DFT results

Sn5HgSe6 (space group C2/m), Ag substituting for Sn (site 1 of 3), 1 in 15 | r²SCAN | electronic DOS in a window of about ±0.4 eV centered on the Fermi energy: 0.265 states/eV per atom
Ba2TiRuO6 (space group I4/mmm), neutral vacant Ba site, 30-atom cell | HISS | net μ_spin per cell: 8 Bohr magnetons | largest atomic spin magnetic moment: 1.783 Bohr magnetons
La2Pd4InAl (space group P-3m1) | MS1 (remark: doubtful: it includes the strain energy of another functional's geometry) | formation energy from the elements: -0.87 eV atom⁻¹
Pb2Sn8Se5Te5 (space group P1), neutral Sn antisite on the Pb site (next to 6 Se), 40-atom cell | r²SCAN | mean radial displacement of the defect's first coordination shell (positive outward): -0.032 Å | maximum host-atom displacement: 0.097 Å
Ta4N5 (space group I4/m), C substituting for N (4-fold site), 1 in 20 | MACE-MPA-0 (machine-learned potential) | substitutional energy: 1.33 eV
Fe5Ni7(100) surface (space group C2/m), 10.5 Å film | WC | work function φ: 4.44 eV
MgNi4Zn (space group F-43m), In substituting for Zn, 1 in 4 | GGA-PBEsol | substitutional energy: -0.19 eV
Ti4MoIr3 (space group I4/mmm), neutral vacant Ir site (site 1 of 2), 32-atom cell | r²SCAN | mean radial displacement of the defect's first coordination shell (positive outward): -0.070 Å | maximum host-atom displacement: 0.070 Å